{"formula": "LaYRh4Si4", "sg": "P4/mmm", "xc": "r2SCAN", "nearest-neighbour Rh–Si distance [Å]": 2.39, "nearest-neighbour Y–Si distance [Å]": 3.13, "nearest-neighbour La–Si distance [Å]": 3.20}
{"formula": "MgZrFe4", "sg": "F-43m", "xc": "r2SCAN", "shortest Fe–Fe distance [Å]": 2.47, "nearest-neighbour Mg–Fe distance [Å]": 2.91, "nearest-neighbour Zr–Fe distance [Å]": 2.91}
{"formula": "NpAmO5", "sg": "C2/c", "xc": "r2SCAN", "nearest-neighbour Np–O distance [Å]": 1.99, "nearest-neighbour Am–O distance [Å]": 2.12}
{"formula": "Na4Sc3MoO8", "sg": "R-3m", "xc": "r²SCAN+U", "nearest-neighbour Sc–O distance [Å]": 2.13, "nearest-neighbour Mo–O distance [Å]": 2.16, "nearest-neighbour Na–O distance [Å]": 2.39}
{"formula": "PtCuAg", "sg": "I4mm", "xc": "r2SCAN", "nearest-neighbour Pt–Cu distance [Å]": 2.59, "nearest-neighbour Cu–Ag distance [Å]": 2.70}
{"formula": "CrMoO4", "sg": "I41md", "xc": "r²SCAN+U", "nearest-neighbour Mo–O distance [Å]": 1.91, "nearest-neighbour Cr–O distance [Å]": 1.97}
{"formula": "C26H32Cd2N6O12", "sg": "P-1", "xc": "r²SCAN+rVV10", "nearest-neighbour H–O distance [Å]": 0.98, "nearest-neighbour H–C distance [Å]": 1.08, "nearest-neighbour C–O distance [Å]": 1.26, "nearest-neighbour N–C distance [Å]": 1.32, "shortest C–C distance [Å]": 1.39, "nearest-neighbour Cd–O distance [Å]": 2.24}
{"formula": "YScInGa", "sg": "P4mm", "xc": "r2SCAN", "nearest-neighbour Sc–Ga distance [Å]": 2.93, "nearest-neighbour Sc–In distance [Å]": 3.07, "nearest-neighbour Y–Ga distance [Å]": 3.10}
{"formula": "ScIr2O6", "sg": "P-31m", "xc": "r2SCAN", "nearest-neighbour Ir–O distance [Å]": 1.98, "nearest-neighbour Sc–O distance [Å]": 2.13}
{"formula": "MnPS", "sg": "Pmn21", "xc": "r2SCAN", "nearest-neighbour P–S distance [Å]": 2.13, "nearest-neighbour Mn–P distance [Å]": 2.46}
{"formula": "Ti3Co2Ga3", "sg": "P-62m", "xc": "r2SCAN", "nearest-neighbour Ti–Co distance [Å]": 2.49, "nearest-neighbour Co–Ga distance [Å]": 2.60}
{"formula": "C10H12N6O2", "sg": "P21/c", "xc": "r²SCAN+rVV10", "nearest-neighbour H–O distance [Å]": 0.97, "nearest-neighbour C–H distance [Å]": 1.08, "nearest-neighbour C–N distance [Å]": 1.31, "shortest C–C distance [Å]": 1.38}
{"formula": "CsKHI3", "sg": "Cmcm", "xc": "r²SCAN+rVV10", "nearest-neighbour H–I distance [Å]": 1.92, "nearest-neighbour K–I distance [Å]": 3.31, "nearest-neighbour Cs–I distance [Å]": 3.67}
{"formula": "Li4GaRuO6", "sg": "C2", "xc": "r2SCAN", "nearest-neighbour Ru–O distance [Å]": 1.95, "nearest-neighbour Ga–O distance [Å]": 1.98, "nearest-neighbour Li–O distance [Å]": 2.04}
{"formula": "KPaN2", "sg": "R-3m", "xc": "r2SCAN", "nearest-neighbour Pa–N distance [Å]": 2.32, "nearest-neighbour K–N distance [Å]": 3.00}
{"formula": "VPd6Sn", "sg": "P4/mmm", "xc": "r2SCAN", "shortest Pd–Pd distance [Å]": 2.73, "nearest-neighbour V–Pd distance [Å]": 2.73, "nearest-neighbour Pd–Sn distance [Å]": 2.79}
{"formula": "U2MnC3", "sg": "Immm", "xc": "r2SCAN", "nearest-neighbour Mn–C distance [Å]": 1.90, "nearest-neighbour U–C distance [Å]": 2.34}
{"formula": "Np(PO4)F", "sg": "P21/c", "xc": "r2SCAN", "nearest-neighbour P–O distance [Å]": 1.51, "nearest-neighbour Np–O distance [Å]": 2.21, "nearest-neighbour Np–F distance [Å]": 2.24}
{"formula": "SrBiSb2", "sg": "P4/mmm", "xc": "r²SCAN+rVV10", "nearest-neighbour Bi–Sb distance [Å]": 3.43, "nearest-neighbour Sr–Sb distance [Å]": 3.43}
{"formula": "Sc7Sn", "sg": "Fm-3m", "xc": "r2SCAN", "shortest Sc–Sc distance [Å]": 3.24, "nearest-neighbour Sc–Sn distance [Å]": 3.24}
{"formula": "La12Ru6In", "sg": "Im-3", "xc": "r2SCAN", "nearest-neighbour La–Ru distance [Å]": 2.61, "nearest-neighbour La–In distance [Å]": 3.82}
{"formula": "YNiCu3", "sg": "Cmcm", "xc": "r2SCAN", "shortest Cu–Cu distance [Å]": 2.40, "shortest Ni–Ni distance [Å]": 2.40, "nearest-neighbour Y–Cu distance [Å]": 2.80}
{"formula": "SrCa2LaCo", "sg": "P4/mmm", "xc": "r2SCAN", "nearest-neighbour La–Co distance [Å]": 2.61, "nearest-neighbour Ca–Co distance [Å]": 2.96, "nearest-neighbour Sr–Ca distance [Å]": 3.95}
{"formula": "C12H9GdN2O8", "sg": "Cc", "xc": "r²SCAN+rVV10", "nearest-neighbour H–O distance [Å]": 0.98, "nearest-neighbour H–C distance [Å]": 1.08, "nearest-neighbour C–O distance [Å]": 1.25, "nearest-neighbour N–C distance [Å]": 1.33, "nearest-neighbour Gd–O distance [Å]": 2.32}